First-principles data

## ZrAu2Al2 (P4/nmm)
HSE06 results
remark: doubtful: it includes the strain energy of another functional's geometry
energy of formation: -0.53 eV/atom

## Hf4NiPd7Sn4 (P-43m)
PBEsol results
energy of formation: -0.70 eV/atom